Computed values

| crystal | symmetry | functional | result |
|---|---|---|---|
| Mn2SnS4 | Pnma | r2SCAN | cutoff MFP giving half of the total lattice thermal conductivity at 300 K by the BTE with the r2SCAN meta-GGA 16.5 nm; 4ph scattering rate Γ_4ph normalised by the total rate for heat-carrying modes at 300 K (BTE with r2SCAN force constants) 16.3 %; bulk-normalised phonon thermal conductivity κ_ph/κ_ph,bulk at grain size d = 50 nm and T = 300 K (r2SCAN) 75.1 % |
| BaGe4O9 | P321 | r2SCAN | cutoff MFP giving half of the total lattice thermal conductivity at 300 K by the BTE with the r2SCAN meta-GGA 27.2 nm; 4ph scattering rate Γ_4ph normalised by the total rate for heat-carrying modes at 300 K (BTE with r2SCAN force constants) 7.5 % |
| Zr8O3N | C2/m, No. 12 | r2SCAN | cutoff MFP giving half of the total lattice thermal conductivity at 300 K by the BTE with the r2SCAN meta-GGA 68.2 nm; 4ph scattering rate Γ_4ph normalised by the total rate for heat-carrying modes at 300 K (BTE with r2SCAN force constants) 3.8 %; r2SCAN isotope effect P = (κ_pure − κ_nat)/κ_nat on the lattice thermal conductivity at 300 K 4.53 % |
| VSnO4 | Cmmm, No. 65 | r2SCAN | cutoff MFP giving half of the total lattice thermal conductivity at 300 K by the BTE with the r2SCAN meta-GGA 23.0 nm; 4ph scattering rate Γ_4ph normalised by the total rate for heat-carrying modes at 300 K (BTE with r2SCAN force constants) 7.8 % |
| GaAlO2 | R-3m | r2SCAN | cutoff MFP giving half of the total lattice thermal conductivity at 300 K by the BTE with the r2SCAN meta-GGA 40.1 nm; 4ph scattering rate Γ_4ph normalised by the total rate for heat-carrying modes at 300 K (BTE with r2SCAN force constants) 14.5 % |
| GaHg2CuSe4 | I-42m, No. 121 | r2SCAN+rVV10 | cutoff MFP giving half of the total lattice thermal conductivity at 300 K by the BTE with the r2SCAN meta-GGA 6.1 nm; 4ph scattering rate Γ_4ph normalised by the total rate for heat-carrying modes at 300 K (BTE with r2SCAN force constants) 34.0 % |
| manganochromite (manganese chromite) | - | r2SCAN | cutoff MFP giving half of the total lattice thermal conductivity at 300 K by the BTE with the r2SCAN meta-GGA 134.6 nm; 4ph scattering rate Γ_4ph normalised by the total rate for heat-carrying modes at 300 K (BTE with r2SCAN force constants) 7.0 % |
| GaPr3Te2 | Fddd, No. 70 | r2SCAN+rVV10 | cutoff MFP giving half of the total lattice thermal conductivity at 300 K by the BTE with the r2SCAN meta-GGA 42.1 nm; 4ph scattering rate Γ_4ph normalised by the total rate for heat-carrying modes at 300 K (BTE with r2SCAN force constants) 9.0 % |